First-principles data

- 4H-SiC in P63mc, B on C's site next to interstitial F, 4H polytype, charge -1, spin 1/2, on the quasi-cubic site of C, about Cs symmetry, nucleus: Si with 1 F at 1.88 Å, 3 C at 1.88 to 1.94 Å and 1 B at 2.03 Å, 2.03 Å from the atom with the most spin, mean of 2 alike: r2SCAN on HSE06 geometries (remark: this charge is never the stable one; the isotropic part lacks core polarization) ²⁹Si isotropic hyperfine coupling constant -61.5 MHz, b(²⁹Si) (A∥ = a + 2b) -11.8 MHz